Simulation summary

Crystal & Symmetry & System & Theory & Remark & Result \\
\hline
A15 Mo3Ge & - & (100)-oriented surface & r²SCAN & - & γ_surf 2.48 J/m^2 \\
ZnTe6O13 & R-3 & - & r²SCAN & without LO-TO splitting & highest-frequency Γ mode without LO–TO splitting 781 1/cm \\
Bi4MgTe7 (bismuth magnesium telluride) & P-3m1 & - & r²SCAN+rVV10 & - & average volume per atom 33.6 Å3/atom \\
AgCd2InS4 (silver cadmium indium sulfide) & Pmn21 & bands: hse06, direction: fastest, kelvin: 300, field: 100, length: 50 & ensemble Monte Carlo (on r²SCAN's valleys corrected by HSE06) & - & electron peak velocity v_peak 2.00 10⁷ cm/s; electric field to reach 90% of the maximum electron drift velocity 38 kV/cm; field Ep at the maximum of the electron velocity-field characteristic 50 kV/cm; electron velocity roll-off from the peak field Ep to 2E_p 34 %; electron vd (100 kV/cm) 1.32 10⁷ cm/s; average energy per electron in an electric field of 100 kV/cm 1.058 eV \\
Ge2Te3 & R-3 & - & rev-vdW-DF2 & - & mass density 5.35 g/cm^3; formation energy with respect to competing phases 101 meV/atom \\
Cu2ZrSe2S & C2/m & - & r²SCAN & - & mass density 5.50 g/cm^3; formation energy with respect to competing phases -5 meV/atom; cohesive energy of the solid 4.52 eV atom⁻¹ \\
Ti3GeC & Cmcm & - & r²SCAN & - & ρph(300 K) along the best-conducting direction (r2SCAN, SOC-corrected where applicable) 16.77 micro-ohm cm \\
trirutile CuTa2O6 & - & (110)-oriented surface & r²SCAN & - & γ_surf 0.99 J/m^2 \\
intermetallic Hf2CuGa3 & P3m1 & - & r²SCAN & - & formation enthalpy -0.45 eV atom⁻¹ \\
intermetallic Sc11Ru4 & Fm-3m & - & r²SCAN & - & net spin moment 0.00 Bohr magnetons per atom \\
HfSeI & Pmmn & scheme: MBD-FI, parts: layers & HSE06+TS & - & HSE06+TS exfoliation energy 21.8 meV/Å^2 \\
Mg3SeS2 & C2/c & temperature: 900, bands: hse06, carriers: holes, doping: 19 & AMSET without the carriers' screening of phonons (r²SCAN's bands fitted to HSE06's, with spin-orbit coupling) & - & AMSET hole drift mobility at T = 900 K 2 cm²/(V s); AMSET hole mobility along the second-best axis at 900 K 2 cm²/(V s); polar optical phonon (POP) fraction of intrinsic hole scattering at 900 K 96 %; polar optical phonon scattering rate of holes in the pure crystal at 900 K 663.1 per ps; AMSET-calculated mobility at 900 K for a hole concentration of 10¹⁹ cm⁻³ 2 cm²/(V s); AMSET electrical conductivity at 900 K for a hole concentration of 10¹⁹ cm⁻³ 3 S/cm \\
Rb2P3 & Fmmm & - & HSE06 with spin-orbit coupling where it matters, at 300 K & - & HSE06 hole DOS mass 0.83 m0 \\
MoAl3 & Immm & - & r²SCAN & - & bulk modulus K 148 GPa \\
HfH2Te & R3m & start: r²SCAN & GW (G₀W₀@r²SCAN) & - & computed band gap 0.97 eV \\
CaTi2SnO6 (calcium titanium tin oxide) & Pmn21 & - & DD-r²SCANH with spin-orbit coupling & - & computed band gap 2.13 eV \\
Zn5Te4Se & R3m & - & r²SCAN & - & formation enthalpy -0.61 eV atom⁻¹ \\
In4Sb3Se & I4/mmm & - & r²SCAN+rVV10 & - & computed band gap 0.00 eV \\
Ga2Hf5N3 (gallium hafnium nitride) & R-3m & - & r²SCAN & - & mass density 12.22 g/cm^3; formation energy with respect to competing phases 49 meV/atom; cohesive energy of the solid 6.53 eV atom⁻¹; density of states at the Fermi energy 0.30 per eV per atom \\
LiCrMo2O8 (lithium chromium molybdenum oxide) & P-1 & - & r²SCAN+U, with HSE06's ε∞ & - & ω_max(Γ) with LO–TO splitting 1019 1/cm; largest principal refractive index 1.98 \\
intermetallic Gd2Os3Al & P63/mmc & (10-11)-oriented surface & r²SCAN & - & vacuum work function 3.06 eV \\
PbTaF7 & P21/m & - & r²SCAN0 & - & computed lowest direct bandgap 8.11 eV; mass density 7.18 g/cm^3; formation energy with respect to competing phases -100 meV/atom \\
Pr4SiSe3 & I4/mmm & - & r²SCAN+rVV10, for the best-conducting or the mean polarisation & above a zero of ε1 at 1.47 eV that is too damped to count & lowest plasmon resonance energy (max-conductivity or avg. polarization) 14.31 eV \\
BaY2S4 (barium yttrium sulfide) & Pnma & - & evGW0 & - & computed band gap 3.49 eV \\